compound  case  functional  minimum Zn–Rh separation [angstrom]  Bader charge of the Zn solute [e]  grain boundary expansion relative to the clean boundary, measured along the boundary normal [angstrom]
zinc at a Σ7 (321)[-111] symmetrical tilt grain boundary in face-centered cubic rhodium  substituting for Rh, 3.7 solute atoms per nm²  DFT (r2SCAN)  2.44  0.42  -0.06